Simulation summary

Q: What does HSE06 give for In2Ga2AlAs5(100) [I-4m2] (6.2-Å-thick slab)?
A: The avg. NN distance rNN is 2.503 Å, the film thickness measured between the outermost atomic centers is 4.713 Å and the shortest interatomic distance is 2.448 Å.

Q: What does PBEsol give for a (11-20) film of Ti6GaN (about 12 Å thick (on the ordered crystal's own axes), with Sn for the outermost Ti)?
A: The avg. NN distance rNN is 2.151 Å, the out-of-plane distance between the outermost atoms is 11.14 Å and the substituent–host nearest-neighbor distance in the film is 2.592 Å.

Task: estimate the r2SCAN result for Ti2NbSi6(001) [C222] (6.6-Å-thick slab).
Answer: avg. NN distance rNN 2.593 Å, film thickness measured between the outermost atomic centers 4.427 Å and shortest interatomic distance 2.591 Å

Task: estimate the HSE06 result for zirconium germanate(110) [I41/amd] (11.9-Å-thick slab).
Answer: avg. NN distance rNN 1.810 Å, film thickness measured between the outermost atomic centers 11.40 Å and shortest interatomic distance 1.728 Å

Q: What does r2SCAN give for chromium aluminum carbide(11-20) [R-3m] (5.6-Å-thick slab)?
A: The avg. NN distance rNN is 2.108 Å, the film thickness measured between the outermost atomic centers is 4.325 Å and the shortest interatomic distance is 1.920 Å.

Q: What does r2SCAN give for MgPtIn(110) [I4mm] (14.7-Å-thick slab)?
A: The avg. NN distance rNN is 2.772 Å, the film thickness measured between the outermost atomic centers is 12.57 Å and the shortest interatomic distance is 2.676 Å.

Task: estimate the r2SCAN result for the (10-10) surface of Ti2Cu3Al [P63/mmc] (12.8 Å film).
Answer: avg. NN distance rNN 2.526 Å, film thickness measured between the outermost atomic centers 11.44 Å and shortest interatomic distance 2.348 Å

Q: What does r2SCAN give for the (11-20) surface of LaNiSb [P63/mmc] (6.5 Å film)?
A: The avg. NN distance rNN is 2.685 Å, the film thickness measured between the outermost atomic centers is 4.690 Å and the shortest interatomic distance is 2.437 Å.

Task: estimate the HSE06 result for MgMnBi2S4Br2(100) [C2/m] (12.5-Å-thick slab) (remark: not the ground state).
Answer: avg. NN distance rNN 2.548 Å, film thickness measured between the outermost atomic centers 11.10 Å and shortest interatomic distance 2.460 Å

Task: estimate the r2SCAN result for RuRh4Pt4(100) [I4/mmm] (8.2-Å-thick slab).
Answer: avg. NN distance rNN 2.605 Å, film thickness measured between the outermost atomic centers 6.560 Å and shortest interatomic distance 2.535 Å

Q: What does HSE06+D3 give for a sheet of CaBiBS4 [C2/m] (2 layers)?
A: The avg. NN distance rNN is 2.139 Å, the out-of-plane distance between the outermost atoms is 14.47 Å and the mean spacing of neighbouring layers is 8.309 Å.

Task: estimate the HSE06 result for LiTlZnSe2(010) [C2/m] (8.3-Å-thick slab).
Answer: avg. NN distance rNN 2.538 Å, film thickness measured between the outermost atomic centers 6.782 Å and shortest interatomic distance 2.359 Å

Task: estimate the r2SCAN result for Sc6Sb5Te(010) [C2/m] (12.3-Å-thick slab).
Answer: avg. NN distance rNN 2.881 Å, film thickness measured between the outermost atomic centers 10.77 Å and shortest interatomic distance 2.799 Å

Q: What does PBEsol give for the (10-10) surface of Ra2SrPo3 [P-3m1] (13.1 Å film)?
A: The avg. NN distance rNN is 3.385 Å and the shortest interatomic distance is 3.232 Å.

Task: estimate the HSE06 result for the (010) surface of BaMg2S3 [Immm] (5.2 Å film).
Answer: avg. NN distance rNN 2.564 Å, film thickness measured between the outermost atomic centers 2.953 Å and shortest interatomic distance 2.442 Å

Task: estimate the r2SCAN result for CoGa2Al6(10-10) [P-62m] (11.8-Å-thick slab).
Answer: avg. NN distance rNN 2.484 Å, film thickness measured between the outermost atomic centers 10.17 Å and shortest interatomic distance 2.399 Å